First-principles data

## clean Ru(0001), reaction [C2H5S]* + Ru(EtCp)2 → EtCp* + [C2H5S]Ru(EtCp) (Ru(EtCp)2 = bis(ethylcyclopentadienyl)ruthenium) at a full inhibitor layer of diethyl sulfide (bound by Et2S → C2H5S* + C2H5*; 2.5 per nm²), 1.57 nm² cell
optB88-vdW//r2SCAN+rVV10 results
remark: not checked against measurements; from a constrained structure, not a true saddle
saddle-point energy relative to the isolated reactants: 1.40 eV
E_TS − E_IS, with the adsorbed state as initial state (IS): 2.42 eV

## amorphous SiO2 with 4.1 OH/nm², reaction [C4H7O2]* + Hf(NMe2)4 → NMe2* + [C4H7O2]Hf(NMe2)3 (Hf(NMe2)4 = tetrakis(dimethylamido)hafnium) at a full inhibitor layer of butanoic acid (bound by nPrCOOH + OH* → C4H7O2* + H2O; 3.4 per nm²), less one molecule per cell,, 1.45 nm² cell
HSE06-D3(BJ)//r2SCAN+rVV10 results
remark: not checked against measurements; a higher saddle may lie on the way; an unconfirmed saddle; one patch of a glass that a learned potential made; the slab has a lower form
saddle-point energy relative to the isolated reactants: 0.37 eV
E_TS − E_IS, with the adsorbed state as initial state (IS): 1.28 eV

## clean W(110), reaction [C2H3O2]* + Hf(NEtMe)4 → NEtMe* + [C2H3O2]Hf(NEtMe)3* (Hf(NEtMe)4 = tetrakis(ethylmethylamido)hafnium) at a full inhibitor layer of acetic acid (bound by AcOH → C2H3O2* + ½ H2; 7.4 per nm²), less one molecule per cell,, 1.48 nm² cell
r2SCAN+rVV10 results
remark: not checked against measurements; from a constrained structure, not a true saddle
saddle-point energy relative to the isolated reactants: 3.56 eV
E_TS − E_IS, with the adsorbed state as initial state (IS): 4.16 eV

## NH2/NH-terminated amorphous Si3N4 (4.3 NH2/nm², 4.3 NH/nm²), reaction [C5H7O2]* + MoCp2H2 → H* + [C5H7O2]MoH(C5H5)2 (MoCp2H2 = bis(cyclopentadienyl)dihydridomolybdenum) at a full inhibitor layer of acetylacetone (enol) (bound by Hacac + NH2* → C5H7O2* + NH3; 3.4 per nm²), 1.16 nm² cell
rev-vdW-DF2//r2SCAN+rVV10 results
remark: not checked against measurements; a structure isn't fully relaxed; from a constrained structure, not a true saddle; its edge-sharing tetrahedra may be unusually reactive; one patch of a glass that a learned potential made; the slab has a lower form
saddle-point energy relative to the isolated reactants: 5.73 eV
E_TS − E_IS, with the adsorbed state as initial state (IS): 6.34 eV

## amorphous Al2O3 with 7.2 OH/nm², reaction O-H* + Mo(NtBu)2(NMe2)2 → O-Mo(NtBu)2(NMe2)* + HNMe2 (Mo(NtBu)2(NMe2)2 = bis(tert-butylimido)bis(dimethylamido)molybdenum) at a full inhibitor layer of bis(dimethylamino)dimethylsilane (bound by SiMe2(NMe2)2 + H* → SiC4H12N* + C2H7N; 1.8 per nm²), 1.11 nm² cell
HSE06-D3(BJ)//r2SCAN+rVV10 results
remark: not checked against measurements; an unconfirmed saddle; one patch of a glass that a learned potential made; the slab has a lower form
saddle-point energy relative to the isolated reactants: 0.53 eV
increase in TS energy caused by the inhibitor, relative to the uninhibited surface, each at its best site: 1.74 eV

## amorphous HfO2 with 6.7 OH/nm², reaction O-H* + HfCl4 → O-HfCl3* + HCl at a full inhibitor layer of bis(dimethylamino)dimethylsilane (bound by SiMe2(NMe2)2 + H* → SiC4H12N* + C2H7N; 1.7 per nm²), 1.19 nm² cell
optB88-vdW//r2SCAN+rVV10 results
remark: not checked against measurements; one patch of a glass that a learned potential made
saddle-point energy relative to the isolated reactants: -0.61 eV
E_TS − E_IS, with the adsorbed state as initial state (IS): 1.52 eV
increase in TS energy caused by the inhibitor, relative to the uninhibited surface, each at its best site: 0.88 eV